Simulation summary

Formula, Space group, System, Method, Remark, Bader charge on Na for defect charge state q = -1 [e]
cubic ordered Mg0.75Cd0.25Te, P-43m, "interstitial Na atom (Na_i), chemically ordered alloy", r2SCAN+rVV10, the guest may have taken a host atom's site; this charge state isn't settled, 0.82